DFT results

* Al2CuAgS4 in I-42m, (001) in-plane biaxial strain of +1.5%, no out-of-plane cell relaxation: HSE mean NN distance 2.335 angstrom, min. Al–1NN distance 2.295 angstrom, maximum first-shell bond length around aluminum 2.295 angstrom
* C4F6 in R-3m, biaxially strained by +2% in the (0001) plane: SevenNet-l3i5+D3(BJ) (machine-learned potential) strain energy 0.805 meV/atom, average in-plane normal stress (+ tensile, − compressive) 0.467 GPa